Simulation summary

In$_{2}$PdNi (space group P4/mmm) | vdW-DF2 | lowest optical phonon frequency at Γ (imaginary shown as negative): 37.76 1/cm
Cu2GaBTe4 (space group I-4) | PBEsol | lowest optical phonon frequency at Γ (imaginary shown as negative): 59.20 1/cm
Mn$_{2}$GeS$_{4}$ (space group I$\bar{4}$2m) | PET-OMat-S (machine-learned potential) (remark: doubtful: it relaxed to a cell whose proportions differ from the given one's by over 8%) | lowest optical phonon frequency at Γ (imaginary shown as negative): 84.85 1/cm
Sc3Zr2TiCo6 (space group Cmmm), -2.4% biaxial strain in the (001) plane | PET-OMat-S (machine-learned potential) | lowest optical phonon frequency at Γ (imaginary shown as negative): 105.9 1/cm
AgSb$_{3}$S$_{6}$ (space group C2/m) | HISS | lowest optical phonon frequency at Γ (imaginary shown as negative): 21.77 1/cm
ZnCdSSe (space group Cm), at a pressure of 1 GPa | PBEsol | lowest optical phonon frequency at Γ (imaginary shown as negative): 38.33 1/cm
MgZr$_{2}$Rh (space group P4mm) | HSE06 | lowest optical phonon frequency at Γ (imaginary shown as negative): 127.8 1/cm
Bi$_{2}$O$_{2}$S (bismuth oxysulfide) (space group P$\bar{3}$m1), +2% (0001) biaxial strain | AM05 | lowest optical phonon frequency at Γ (imaginary shown as negative): 66.34 1/cm